Simulation summary

ordered Zr$_{0.5}$Ti$_{0.5}$O$_2$(001) surface (P2/c), thickness t = 5.1 Å
functional: r2SCAN meta-GGA
electron affinity: 2.93 eV

NiTiSi$_2$ (P4/mmm), niobium-for-titanium substitution, substituted fraction x = 1/8
functional: DFT (PBE)
density of states within about 0.4 eV of the Fermi level: 0.503 states/eV per atom